Task: estimate the r²SCAN result for monoclinic Zr₂V₂C₃ (C2/m).
Answer: density ρ 6.11 g/cm^3, ΔE vs. competing phases -1 meV atom⁻¹, atomization energy per atom 7.03 eV per atom and N(E_F) 0.40 per eV per atom

Q: What does r²SCAN give for tetragonal Ag₂MgSnS₄ (P4̄2m)?
A: The density ρ is 4.24 g/cm^3, the ΔE vs. competing phases is 22 meV atom⁻¹ and the atomization energy per atom is 3.47 eV per atom.